Relaxed structures from a DFT study of Ta on Si's site at the Si core of the Lomer edge dislocation in SiC (F-43m)

They can include metastable forms and reference structures, such as a clean host or a free molecule. Learned potentials proposed many of the starting structures, and made any amorphous part.

The defect in the dipole's cell (C280Si279Ta, charge -1), relaxed in r2SCAN:
560
Lattice="15.3561 -15.482 -1.5404 15.3562 15.482 1.5401 0 0 12.3218" pbc="T T T"
Si 15.285 -13.819 0
C 16.917 -12.722 0
C 13.894 -12.647 0
Si 15.735 -9.388 -0.001
Si 18.813 -9.436 0.001
Si 12.73 -9.308 -0.001
Si 9.727 -9.196 -0.001
C 14.267 -8.253 -0.002
C 17.3 -8.296 -0.002
C 20.415 -8.343 -0.008
C 8.189 -8.181 -0.001
C 11.266 -8.194 -0.001
Si 6.651 -5.143 0
Si 9.725 -5.143 -0.001
Si 12.735 -5.06 -0.004
Si 15.738 -4.988 -0.005
Si 18.823 -4.95 -0.002
Si 21.969 -4.891 0
Si 25.121 -4.892 0
C 8.188 -4.157 0
C 5.179 -4.043 0.002
C 11.198 -4.045 -0.004
C 14.177 -3.909 -0.009
C 17.223 -3.86 -0.002
C 20.346 -3.795 -0.001
C 26.744 -3.796 -0.001
C 23.545 -3.7 -0.001
Si 7.019 -1.013 0.005
Si 9.335 -0.993 0.018
Si 4.136 -0.688 -0.011
Si 12.223 -0.672 0.01
Si 1.102 -0.584 -0.001
Si 15.274 -0.587 0
Si 18.371 -0.517 0
Si 28.719 -0.517 -0.001
Si 21.558 -0.366 -0.001
Si 25.533 -0.366 -0.001
C 10.498 0.413 0.044
C 7.699 2.353 1.423
C 15.039 -14.908 1.54
Si 14.058 -11.558 1.54
Si 17.095 -11.626 1.54
C 18.725 -10.552 1.54
C 15.642 -10.479 1.54
C 12.667 -10.363 1.54
Si 8.189 -7.167 1.54
Si 11.27 -7.172 1.539
Si 14.283 -7.185 1.539
Si 17.321 -7.188 1.539
Si 20.428 -7.208 1.54
C 6.644 -6.16 1.54
C 9.734 -6.159 1.539
C 12.775 -6.105 1.539
C 15.787 -6.077 1.538
C 18.864 -6.072 1.539
C 21.989 -6.043 1.54
Si 8.19 -3.151 1.541
Si 5.25 -2.996 1.543
Si 11.135 -3.004 1.536
Si 14.071 -2.834 1.53
Si 17.114 -2.761 1.539
Si 20.267 -2.672 1.539
Si 26.826 -2.672 1.54
Si 23.546 -2.545 1.54
C 6.774 -2.024 1.548
C 9.611 -2.034 1.537
C 3.905 -1.763 1.537
C 12.495 -1.786 1.524
C 15.495 -1.678 1.538
C 18.579 -1.615 1.539
C 28.516 -1.615 1.54
C 21.782 -1.483 1.539
C 25.312 -1.483 1.54
Si 6.06 1.415 1.517
Si 2.987 1.601 1.542
Si 13.419 1.591 1.543
Si 16.461 1.661 1.542
Si 19.46 1.759 1.54
Si 27.637 1.761 1.54
Si 22.262 2.088 1.54
Si 24.834 2.088 1.54
C 4.66 2.654 1.538
C 11.77 2.657 1.547
C 14.835 2.756 1.544
C 17.849 2.833 1.54
C 20.715 3.054 1.54
C 26.381 3.055 1.54
C 23.548 3.326 1.54
Si 12.928 6.044 1.542
Si 16.002 6.093 1.54
Si 19.006 6.173 1.54
Si 22.008 6.286 1.54
C 8.193 7.095 1.545
C 11.321 7.134 1.531
C 14.437 7.185 1.538
C 17.469 7.228 1.539
C 20.47 7.288 1.539
Si 18.998 10.423 1.541
Si 12.909 10.529 1.539
Si 15.997 10.494 1.539
C 14.51 11.62 1.539
C 17.559 11.576 1.539
Si 6.606 5.936 1.563
Si 9.781 5.931 1.56
Si 10.386 1.428 1.689
Si 15.285 -13.818 3.08
C 16.917 -12.722 3.08
C 13.894 -12.647 3.08
Si 15.735 -9.388 3.08
Si 18.813 -9.435 3.078
Si 12.73 -9.308 3.08
Si 9.728 -9.196 3.08
C 14.267 -8.253 3.081
C 17.3 -8.296 3.081
C 20.415 -8.343 3.087
C 8.19 -8.181 3.08
C 11.266 -8.194 3.08
Si 6.652 -5.143 3.08
Si 9.727 -5.143 3.08
Si 12.738 -5.059 3.08
Si 15.74 -4.988 3.08
Si 18.825 -4.95 3.08
Si 21.97 -4.891 3.079
Si 25.121 -4.892 3.08
C 8.189 -4.158 3.08
C 5.179 -4.044 3.08
C 11.201 -4.045 3.08
C 14.179 -3.908 3.08
C 17.226 -3.861 3.08
C 20.347 -3.795 3.08
C 26.745 -3.796 3.08
C 23.546 -3.7 3.08
Si 7.041 -0.99 3.08
Si 9.382 -1.025 3.08
Si 4.137 -0.684 3.08
Si 12.313 -0.749 3.08
Si 1.1 -0.584 3.08
Si 15.3 -0.59 3.08
Si 18.382 -0.519 3.08
Si 28.718 -0.517 3.08
Si 21.562 -0.366 3.08
Si 25.533 -0.366 3.08
C 10.704 0.227 3.079
C 5.807 0.357 3.08
C 2.751 0.507 3.08
C 13.66 0.49 3.08
C 16.713 0.569 3.08
C 19.786 0.671 3.08
C 27.313 0.673 3.08
C 22.732 1.07 3.08
C 24.365 1.071 3.08
Ta 8.373 3.191 3.082
Si 4.88 3.771 3.08
Si 11.556 3.778 3.08
Si 14.663 3.856 3.08
Si 17.687 3.923 3.08
Si 20.624 4.107 3.08
Si 26.473 4.108 3.08
Si 23.548 4.293 3.08
C 6.55 4.825 3.08
C 9.93 4.828 3.081
C 13.051 4.935 3.08
C 16.109 5.003 3.08
C 19.075 5.118 3.08
C 22.023 5.279 3.08
C 25.073 5.28 3.08
Si 8.19 8.256 3.08
Si 11.304 8.27 3.08
Si 14.415 8.291 3.08
Si 17.452 8.295 3.08
Si 20.465 8.309 3.08
C 9.746 9.438 3.08
C 12.869 9.405 3.08
C 15.948 9.404 3.08
C 18.959 9.375 3.081
Si 14.625 12.721 3.08
Si 17.677 12.66 3.079
C 16.248 13.808 3.08
Si 10.385 1.431 4.468
C 15.042 -14.907 4.621
Si 14.06 -11.558 4.62
Si 17.097 -11.627 4.619
C 18.727 -10.551 4.622
C 15.645 -10.48 4.621
C 12.668 -10.364 4.621
Si 8.189 -7.167 4.621
Si 11.27 -7.172 4.621
Si 14.283 -7.185 4.621
Si 17.321 -7.188 4.621
Si 20.427 -7.205 4.62
C 6.643 -6.16 4.621
C 9.734 -6.16 4.621
C 12.775 -6.105 4.622
C 15.787 -6.077 4.622
C 18.864 -6.071 4.623
C 21.989 -6.044 4.62
Si 8.189 -3.151 4.62
Si 5.25 -2.996 4.618
Si 11.135 -3.004 4.624
Si 14.071 -2.833 4.63
Si 17.114 -2.761 4.621
Si 20.267 -2.672 4.621
Si 26.825 -2.673 4.621
Si 23.546 -2.545 4.62
C 6.774 -2.024 4.613
C 9.611 -2.034 4.623
C 3.905 -1.763 4.623
C 12.495 -1.786 4.636
C 15.494 -1.678 4.622
C 18.579 -1.615 4.621
C 28.515 -1.615 4.621
C 21.782 -1.483 4.621
C 25.312 -1.483 4.621
Si 6.058 1.415 4.643
Si 2.987 1.601 4.619
Si 13.419 1.592 4.617
Si 16.461 1.661 4.618
Si 19.46 1.759 4.62
Si 27.637 1.761 4.62
Si 22.262 2.088 4.62
Si 24.834 2.088 4.62
C 4.659 2.654 4.622
C 11.772 2.657 4.613
C 14.835 2.756 4.616
C 17.849 2.833 4.62
C 20.715 3.054 4.62
C 26.381 3.056 4.62
C 23.548 3.327 4.62
Si 6.606 5.936 4.598
Si 9.781 5.932 4.601
Si 12.928 6.044 4.618
Si 16.002 6.093 4.62
Si 19.006 6.173 4.62
Si 22.008 6.286 4.62
C 8.193 7.095 4.616
C 11.321 7.134 4.629
C 14.437 7.185 4.623
C 17.469 7.228 4.621
C 20.469 7.287 4.621
Si 18.998 10.423 4.621
Si 12.909 10.529 4.621
Si 15.997 10.495 4.621
C 14.51 11.62 4.621
C 17.559 11.577 4.621
C 7.694 2.354 4.739
Si 9.335 -0.992 6.141
Si 12.222 -0.671 6.149
C 10.498 0.413 6.115
Si 11.498 3.744 6.146
C 9.761 4.736 6.129
Si 15.297 -13.819 6.16
C 16.946 -12.722 6.16
C 13.903 -12.647 6.161
Si 15.736 -9.389 6.161
Si 18.812 -9.438 6.161
Si 12.731 -9.309 6.161
Si 9.726 -9.197 6.161
C 14.268 -8.254 6.162
C 17.302 -8.297 6.162
C 20.415 -8.347 6.165
C 8.188 -8.182 6.161
C 11.266 -8.195 6.161
Si 6.651 -5.143 6.161
Si 9.725 -5.143 6.162
Si 12.735 -5.059 6.164
Si 15.737 -4.987 6.165
Si 18.822 -4.948 6.162
Si 21.969 -4.891 6.16
Si 25.119 -4.893 6.16
C 8.188 -4.157 6.16
C 5.178 -4.043 6.158
C 11.198 -4.045 6.164
C 14.177 -3.909 6.169
C 17.222 -3.859 6.163
C 20.346 -3.795 6.161
C 26.742 -3.797 6.162
C 23.545 -3.7 6.161
Si 7.018 -1.012 6.155
Si 4.135 -0.688 6.171
Si 1.101 -0.584 6.161
Si 15.273 -0.586 6.16
Si 18.371 -0.517 6.161
Si 28.718 -0.517 6.161
Si 21.558 -0.366 6.161
Si 25.532 -0.366 6.161
C 5.803 0.344 6.178
C 2.756 0.509 6.161
C 13.613 0.51 6.16
C 16.688 0.574 6.16
C 19.776 0.673 6.161
C 27.314 0.674 6.161
C 22.728 1.07 6.161
C 24.362 1.071 6.161
Si 8.07 3.564 6.174
Si 4.859 3.762 6.157
Si 14.629 3.85 6.156
Si 17.673 3.922 6.159
Si 20.617 4.106 6.16
Si 26.473 4.107 6.16
Si 23.545 4.293 6.16
C 6.542 4.801 6.172
C 12.988 4.924 6.158
C 16.083 4.999 6.16
C 19.065 5.117 6.161
C 22.018 5.278 6.161
C 25.072 5.279 6.161
Si 8.188 8.255 6.154
Si 11.302 8.271 6.161
Si 14.412 8.291 6.162
Si 17.45 8.295 6.161
Si 20.464 8.309 6.161
C 9.743 9.436 6.161
C 12.867 9.406 6.164
C 15.946 9.403 6.162
C 18.957 9.375 6.161
Si 14.624 12.721 6.162
Si 17.676 12.66 6.162
C 16.247 13.808 6.161
C 15.05 -14.906 7.701
Si 14.064 -11.559 7.701
Si 17.108 -11.629 7.701
C 18.743 -10.557 7.701
C 15.652 -10.483 7.701
C 12.67 -10.366 7.701
Si 8.187 -7.168 7.701
Si 11.268 -7.173 7.702
Si 14.281 -7.185 7.702
Si 17.319 -7.188 7.702
Si 20.424 -7.202 7.701
Si 23.541 -7.227 7.701
C 6.643 -6.159 7.702
C 9.732 -6.159 7.702
C 12.773 -6.106 7.703
C 15.785 -6.077 7.704
C 18.862 -6.07 7.701
C 21.987 -6.045 7.701
Si 8.188 -3.145 7.696
Si 5.245 -3.002 7.7
Si 11.119 -2.991 7.698
Si 14.046 -2.813 7.701
Si 17.103 -2.757 7.701
Si 20.263 -2.671 7.701
Si 26.824 -2.672 7.701
Si 23.544 -2.545 7.701
C 6.765 -2.031 7.697
C 9.602 -2.011 7.69
C 3.904 -1.766 7.706
C 12.451 -1.745 7.7
C 15.476 -1.669 7.702
C 18.569 -1.612 7.701
C 28.516 -1.614 7.701
C 21.777 -1.482 7.701
C 25.311 -1.483 7.701
Si 6.186 1.422 7.697
Si 10.147 1.449 7.678
Si 3.02 1.594 7.699
Si 13.343 1.598 7.697
Si 16.43 1.663 7.699
Si 19.447 1.76 7.7
Si 27.64 1.761 7.701
Si 22.257 2.088 7.7
Si 24.832 2.088 7.701
C 8.164 2.403 7.707
C 4.746 2.655 7.7
C 11.611 2.656 7.697
C 14.777 2.759 7.699
C 17.826 2.834 7.701
C 20.706 3.053 7.701
C 26.382 3.054 7.701
C 23.544 3.326 7.701
Si 6.596 5.947 7.702
Si 9.742 5.914 7.687
Si 12.908 6.035 7.698
Si 15.991 6.089 7.7
Si 19 6.172 7.701
Si 22.005 6.285 7.701
C 8.18 7.093 7.697
C 11.294 7.111 7.696
C 14.421 7.177 7.701
C 17.46 7.225 7.701
C 20.466 7.286 7.701
Si 18.997 10.423 7.7
Si 12.906 10.527 7.703
Si 15.995 10.494 7.702
C 14.508 11.619 7.703
C 17.558 11.576 7.702
Si 15.297 -13.82 9.242
C 16.946 -12.722 9.241
C 13.903 -12.648 9.241
Si 15.737 -9.39 9.241
Si 18.812 -9.438 9.241
Si 12.73 -9.31 9.241
Si 9.726 -9.197 9.241
C 14.268 -8.255 9.24
C 17.302 -8.299 9.24
C 20.415 -8.347 9.237
C 8.187 -8.182 9.241
C 11.265 -8.196 9.241
Si 6.653 -5.14 9.241
Si 9.723 -5.14 9.241
Si 12.729 -5.054 9.241
Si 15.731 -4.982 9.241
Si 18.82 -4.947 9.241
Si 21.968 -4.89 9.242
Si 25.119 -4.893 9.242
C 8.19 -4.149 9.241
C 5.176 -4.046 9.241
C 11.192 -4.035 9.241
C 14.164 -3.897 9.241
C 17.217 -3.857 9.241
C 20.343 -3.794 9.241
C 26.742 -3.798 9.24
C 23.544 -3.7 9.241
Si 7.026 -1.024 9.241
Si 9.331 -1.012 9.241
Si 4.153 -0.681 9.241
Si 12.2 -0.663 9.241
Si 1.107 -0.585 9.241
Si 15.259 -0.58 9.241
Si 18.363 -0.516 9.241
Si 28.721 -0.517 9.241
Si 21.555 -0.366 9.241
Si 25.532 -0.366 9.241
C 5.863 0.373 9.241
C 10.479 0.397 9.241
C 2.774 0.512 9.241
C 13.588 0.519 9.241
C 16.675 0.578 9.241
C 19.768 0.675 9.241
C 27.317 0.674 9.241
C 22.726 1.071 9.241
C 24.361 1.07 9.241
Si 8.173 3.567 9.241
Si 4.887 3.76 9.241
Si 11.474 3.756 9.241
Si 14.616 3.852 9.241
Si 17.665 3.923 9.241
Si 20.613 4.106 9.241
Si 26.474 4.107 9.241
Si 23.544 4.292 9.241
C 6.578 4.781 9.241
C 9.774 4.766 9.241
C 12.978 4.919 9.241
C 16.075 4.996 9.241
C 19.06 5.115 9.241
C 22.016 5.277 9.241
C 25.071 5.278 9.241
Si 11.288 8.258 9.241
Si 14.405 8.286 9.241
Si 17.447 8.294 9.241
Si 20.463 8.309 9.241
C 9.739 9.433 9.241
C 12.857 9.396 9.241
C 15.94 9.4 9.241
C 18.955 9.374 9.24
Si 14.624 12.721 9.241
Si 17.675 12.658 9.244
C 16.249 13.809 9.242
C 15.042 -14.907 10.781
Si 14.06 -11.558 10.782
Si 17.098 -11.628 10.783
C 18.728 -10.552 10.779
C 15.645 -10.481 10.781
C 12.668 -10.365 10.781
Si 8.188 -7.168 10.78
Si 11.268 -7.172 10.78
Si 14.281 -7.185 10.779
Si 17.32 -7.188 10.78
Si 20.426 -7.205 10.782
C 6.644 -6.159 10.78
C 9.732 -6.159 10.779
C 12.773 -6.105 10.778
C 15.786 -6.078 10.778
C 18.862 -6.071 10.778
C 21.988 -6.044 10.781
Si 8.188 -3.146 10.786
Si 5.245 -3.003 10.782
Si 11.119 -2.991 10.784
Si 14.046 -2.814 10.781
Si 17.103 -2.758 10.781
Si 20.263 -2.671 10.781
Si 26.825 -2.673 10.781
Si 23.545 -2.545 10.781
C 6.765 -2.031 10.785
C 9.602 -2.011 10.791
C 3.904 -1.767 10.776
C 12.451 -1.745 10.782
C 15.476 -1.669 10.78
C 18.569 -1.612 10.78
C 28.516 -1.614 10.78
C 21.777 -1.482 10.781
C 25.311 -1.483 10.781
Si 6.187 1.422 10.785
Si 10.147 1.449 10.803
Si 3.02 1.594 10.784
Si 13.343 1.598 10.785
Si 16.43 1.663 10.783
Si 19.447 1.76 10.782
Si 27.64 1.76 10.781
Si 22.257 2.088 10.781
Si 24.832 2.088 10.781
C 8.164 2.403 10.776
C 4.746 2.655 10.782
C 11.611 2.656 10.785
C 14.777 2.759 10.783
C 17.826 2.834 10.781
C 20.706 3.053 10.781
C 26.382 3.054 10.781
C 23.544 3.326 10.781
Si 6.596 5.947 10.781
Si 9.742 5.914 10.795
Si 12.908 6.035 10.784
Si 15.991 6.09 10.781
Si 19 6.172 10.781
Si 22.005 6.285 10.781
C 8.18 7.093 10.785
C 11.294 7.11 10.786
C 14.421 7.177 10.781
C 17.461 7.225 10.781
C 20.465 7.286 10.781
Si 18.996 10.421 10.781
Si 12.906 10.527 10.78
Si 15.994 10.492 10.78
C 14.507 11.619 10.78
C 17.555 11.573 10.781
C 5.804 0.344 12.305
C 2.757 0.509 12.321
C 13.613 0.51 12.322
C 16.688 0.574 12.322
C 19.776 0.673 12.321
C 27.315 0.674 12.321
C 22.728 1.07 12.321
C 24.363 1.07 12.321
Si 8.071 3.564 12.309
Si 11.498 3.744 12.336
Si 4.859 3.762 12.326
Si 14.629 3.85 12.326
Si 17.672 3.922 12.323
Si 20.617 4.106 12.322
Si 26.473 4.107 12.321
Si 23.545 4.293 12.321
C 6.543 4.8 12.311
C 12.988 4.924 12.324
C 16.083 4.999 12.322
C 19.065 5.117 12.321
C 22.018 5.278 12.321
C 25.071 5.279 12.321
Si 8.188 8.255 12.329
Si 11.302 8.271 12.322
Si 14.411 8.29 12.32
Si 17.45 8.295 12.321
Si 20.464 8.31 12.321
C 9.743 9.436 12.321
C 12.866 9.405 12.318
C 15.945 9.402 12.32
C 18.958 9.375 12.321
Si 14.624 12.72 12.32
Si 17.675 12.657 12.318
C 16.249 13.809 12.32
C 9.761 4.736 12.354
